At the optB88-vdW//rev-vdW-DF2 level, the splitting of surface-bound NH3 into surface-bound NH2 and H on the iridium (111) surface already carrying 1.9 ethylcyclopentadienyl ligands per square nanometer (lateral cell area: 1.61 nm²) (remark: the same calculation in rev-vdW-DF2 missed its lab check on clean surfaces' barriers) shows a forward activation barrier from the adsorbed reactant of 1.25 eV and a reverse activation energy relative to the separately adsorbed products of 0.84 eV. At the rev-vdW-DF2 level, the loss of one H atom from adsorbed SiH2 to the Rh(111) surface, leaving SiH* and H* (remark: this method missed its lab check; a bond is so stretched that an adsorbate may be little more than its pieces; further bonds break past the saddle) shows a forward activation barrier from the adsorbed reactant of 0.00 eV.